Computed values

Q: What does PET-OMAD-S (machine-learned potential) give for cubic WC (tungsten carbide) (Fm-3m, cubic)?
A: The energy relative to the WC-type phase is 456.8 meV/atom.

Q: What does LDA give for rhombohedral ordered Hg0.5Cd0.5Te (R-3m, rhombohedral)?
A: The V/N is 27 Å³ per atom.